Computed values

When a sheet of In₄AlGaTe₆ is calculated with GGA-PBEsol, the theoretical direct band gap is 1.629 eV.